Within r2SCAN meta-GGA, Ga$_{3}$Au$_{4}$MgBa$_{2}$ [No. 115] is found to have an unscreened Drude ħω_p of 4.15 eV, a minimum unscreened plasma energy over polarizations of 4.06 eV, a lowest plasmon energy ħω_pl of 9.69 eV, a plasmonic quality factor −ε$_{1}$/ε$_{2}$ at 633 nm of 0.46, a total solar absorptance of an opaque surface of 36 % and a VLT (10 nm film) of 26 %.
AlZnSb$_{2}$ [No. 122] was studied in r²SCAN+rVV10, where its unscreened Drude ħω_p equals 4.21 eV, its minimum unscreened plasma energy over polarizations equals 4.05 eV, its lowest plasmon energy ħω_pl equals 1.84 eV, its width of the transparency window above the plasmon equals 0.00 eV, its total solar absorptance of an opaque surface equals 54 % and its VLT (10 nm film) equals 83 %.